r²SCAN gives Ta₂TiCN₂ [P6₃mc] a formation energy of -1.3 eV/atom.
r²SCAN gives InCa₃TlTe₄ [P4/nmm] a formation energy of -1.3 eV/atom.